First-principles data

compound; symmetry; system; theory; bond length H-Si (at the defect, 64-site cell, one k-point) [Å]; net spin moment [μB]
diamond cubic Si; Fd-3m; Zn on Si's site next to interstitial H, charge -1, Cs symmetry; r2SCAN; 1.504; 0